Calculated properties

[MACE-MPA-0 (machine-learned potential)] rhombohedral Hf2PtNiSn2 in R3m, #160: energy of formation = -0.80 eV per atom